DFT results

LaBiOSe2 [No. 129] | r2SCAN+rVV10 | volume 24.9 Å³ per atom
ZrMn6Sn4As2 [No. 191] | r²SCAN | volume 18.4 Å³ per atom